Calculated properties

HSE06+D3 predicts that Cs₂MgGeTe₂Se₂ (space group C2/c) has a formation energy per atom of -1.0 eV/atom.

r²SCAN predicts that Lu₆Ta₃C₈ (space group P3̄1m) has a calculated density of 11.90 g/cm3, an energy relative to competing phases of 38 meV/atom, a cohesive energy (E_coh) of 7.16 eV/atom and a density of states at the Fermi level of 0.23 per eV per atom.

r2SCAN+rVV10 gives Li₄AgI₅ (space group I4̄) an atomic volume of 32 Å^3/atom.

HSE predicts that ordered Mg₀.₇₅Cd₀.₂₅S (space group I4/mmm) has a calculated Eg (direct) of 3.00 eV and a calculated Eg^SOC of 1.95 eV.

derived from HSE06, and from the study of self-trapping (r2SCAN, with the carrier's self-interaction removed) predicts that W3TeO12 (space group P1) has a calculated band gap Eg less the depth of the STH state of 1.82 eV.

SCAN gives TlBa₂F₇ (space group R3̄) a formation energy per atom of -3.3 eV/atom.

derived from HSE06, and from the study of doping limits (r2SCAN, against HSE06's band edges) predicts that LiMg₁₄InS₁₆ (space group I4/mmm) has a width of the Fermi-level window between the doping limits of 0.87 eV.

r²SCAN predicts that Bi₂₃RuO₃₇ (space group P1) has a maximum local moment m_max of 1.39 Bohr magnetons, a μ0M of 0.00 T and a ferromagnetic stabilization energy relative to the lowest competing magnetic order of -3 meV per magnetic atom.